Calculated properties

surface step NH3* + I* ⟶ NH2* + HI* on Al3Ti(110) terminated by Al by harmonic transition-state theory on RPBE//rev-vdW-DF2 (remark: a lower minimum lies just before the saddle) → log10 of the forward rate constant in site⁻¹ s⁻¹ at 200 °C and unit coverages -2.7, log10 of the forward rate constant in site⁻¹ s⁻¹ at 300 °C and unit coverages -0.2, log10 of the forward rate constant in site⁻¹ s⁻¹ at 400 °C and unit coverages 1.6
SiBr* ⟶ Br* + Si* dissociation on the Si-terminated (10-12) facet of NbSi2 by harmonic transition-state theory on RPBE//rev-vdW-DF2 (remark: no saddle, as the path falls straight to the products) → log10 k_fwd (s⁻¹) at 200 °C 4.8, log10 k_fwd (s⁻¹) at 300 °C 6.1, log10 k_fwd (s⁻¹) at 400 °C 7.1, log10 of the reverse rate constant in s⁻¹ at 300 °C, per site at unit coverages 5.8
reaction MoBr* + H* → Mo* + HBr* on Si-terminated Mo3Si(110) by harmonic transition-state theory on r2SCAN+rVV10//rev-vdW-DF2 (remark: the same calculation in rev-vdW-DF2 missed its lab check on barriers; only an estimate, as no saddle converged) → log10 of the forward rate constant in site⁻¹ s⁻¹ at 200 °C and unit coverages -7.1, log10 of the forward rate constant in site⁻¹ s⁻¹ at 300 °C and unit coverages -3.3, log10 of the forward rate constant in site⁻¹ s⁻¹ at 400 °C and unit coverages -0.6, log10 of the reverse rate constant in s⁻¹ at 300 °C, per site at unit coverages 13.1
reaction Ru(acac)2(CO)2* → Ru(CH3C(O)CC(CH3)O)(acac)(CO)2* + H* on Al-terminated RuAl(100), acac: acetylacetonate by harmonic transition-state theory on r2SCAN+rVV10//rev-vdW-DF2 (remark: the same calculation in rev-vdW-DF2 missed its lab check on barriers) → log10 k_fwd (s⁻¹) at 200 °C 6.5, log10 k_fwd (s⁻¹) at 300 °C 7.7, log10 k_fwd (s⁻¹) at 400 °C 8.6, log10 of the reaction probability per gas-surface collision at 300 °C 0.0